Simulation summary

RuTiCN [P6_3mc], at 6 GPa; r2SCAN; lattice constant a 2.929 Å; lattice constant c 11.04 Å; density 7.083 g/cm³; mean distance to the nearest neighbour 1.990 Å; shortest distance from C to its first shell of neighbours 2.023 Å; longest distance from C to its first shell of neighbours 2.298 Å
HfTiO4 [I-4m2]; PBEsol; lattice constant a 3.878 Å; lattice constant c 10.03 Å; density 6.396 g/cm³; mean distance to the nearest neighbour 1.978 Å; shortest distance from Ti to its first shell of neighbours 1.968 Å; longest distance from Ti to its first shell of neighbours 1.975 Å; vs lab value: HfTiO4 (Pbcn): density = 7.21 g/cm³